Simulation summary

Calculations on Pt_Al (site 2 of 2) in D022 Al₃Ta (1-in-27 replacement) with r²SCAN yield a cell parameter a of 3.823 Å, a cell parameter along the c axis of 8.582 Å, an avg. dopant–NN distance (12 neighbors) of 2.780 Å and a volume change per atom of 0.217 %.
With GGA-PBEsol, we obtain for a film with its surfaces parallel to the (110) planes of Rh₈W (t_film ≈ 11 Å, surface ∥ parent {100}_cubic, outermost Rh → Pd) a work function φ of 4.8 eV.
With HSE, we obtain for the (101̄1) face of rhombohedral In₂Ti₂N (R3̄m, #166) (5.4 Å thick) a computed VBM–CBM gap of 0.0 eV.
With TM, we obtain for tetragonal BiRuSc₂ (P4/mmm, #123) a DOS near EF (about ±0.4 eV) of 0.383 states/eV per atom.